Calculated properties

| formula | case | method | remark | absolute IR intensity A per cell (E-field perpendicular to the surface) [km/mol] |
|---|---|---|---|---|
| SiO2(101) (α-cristobalite, 4.9 single silanols/nm²) | band of the bend of OH bonded to Si (2 modes per cell) at the reacting site after the step O-MoCl4* + SiH4 → O-MoHCl3* + SiH3Cl (earlier: MoCl5 binds at O-H and loses Cl as HCl), 1.6 nm² surface cell | r2SCAN+rVV10 | not checked against measurements; noisy force constants; the product may have lower forms | 58 |